When ordered Cd0.75Zn0.25S (space group P-43m, no. 215) is calculated with DFT-r2SCAN, the static k value is 9.
When MgPbO3 (space group R3c) is calculated with DFT-PBEsol (remark: doubtful), the static k value is 15.
We ran DFT-PBEsol on NaBaCeAsO6 (space group F-43m, no. 216) (-1.5% (001) biaxial strain) and found that its static k value is 33.
We ran DFT-PBEsol on Li8TiO6 (space group R-3, no. 148) and found that its static k value is 16.